Simulation summary

[HISS] Ca4Nb4Sn3Ge (Amm2) (remark: doubtful: it includes the strain energy of another functional's geometry): ΔE_mix vs. I4/mmm CaNbGe and I4/mmm CaNbSn = 9.617 meV atom⁻¹